Calculations on bismuth in silicon (001) under bromine at Δμ = −0.1 eV with r2SCAN yield a surface energy (E_surf) of 0.403 J/m^2, a threshold chemical potential for clearing of -1.07 eV, a distance to the nearest phase transition of 0.96 eV and an energy of the segregated relative to the unsegregated state of -1.94 eV.